Calculated properties

| Compound | Case | Theory | Remark | Result |
|---|---|---|---|---|
| 2H-WS2 (P63/mmc) with N on 1% of the S sites (3.7×10²⁰ cm⁻³) | bulk layered crystal, periodic array of neutral dopants, at the undoped r2SCAN+rVV10 lattice, no spin-orbit coupling | LAK on r²SCAN+rVV10 geometries | not checked against measurements; the mass is rough, as the band is strongly mixed | Fermi-surface band velocity as a fraction of the undoped band's, corrected for folding by the dopant superlattice 0.84 |
| bare bixbyite Y2O3(111) | surface Y atom (bonded to 5 O, and to Br of the adsorbate; 0.9 Å below the adsorbate-free surface's top heavy atom; one of 3 alike) beside reacted HBr (split into Br (on Y) and H (on O)), coverage 0.52 per nm² | HSE06 ΔSCF on r²SCAN+rVV10 geometries | its lab check passed, but had no case like this; its calibration, in a metal, may not carry over; other products may be lower; less sure for a transition metal in a compound | Y 3d5/2 BE (vs. E_vac of the adsorbate-free surface, one-point calibration to experiment) 161.15 eV |
| gaseous Cr(CO)5(PF3) | name: pentacarbonyl(trifluorophosphine)chromium | binary-encounter-Bethe (BEB) theory on Hartree-Fock orbitals with an ωB97M-V threshold | not checked against measurements; its ionization threshold is unsure | total ionization cross section at an incident electron energy of 10 eV 0.155 Å²; total ionization cross section at an incident electron energy of 12 eV 0.606 Å²; total ionization cross section at an incident electron energy of 15 eV 1.27 Å²; total ionization cross section at an incident electron energy of 20 eV 3.25 Å²; total ionization cross section at an incident electron energy of 30 eV 9.41 Å²; total ionization cross section at an incident electron energy of 50 eV 16.2 Å² |
| one Ru adatom on strained Ag(111) (ε_xx = ε_yy = +3%) | - | transition-state theory on r²SCAN+rVV10 | not checked against measurements; only a scale, as the barrier is under 3 kT | single-path hopping rate in the most favorable direction at 25 °C 3.7e+11 s⁻¹; single-path hopping rate in the most favorable direction at 100 °C 5.1e+11 s⁻¹; single-path hopping rate in the most favorable direction at 250 °C 7.2e+11 s⁻¹; single-path hopping rate in the most favorable direction at 400 °C 8.7e+11 s⁻¹ |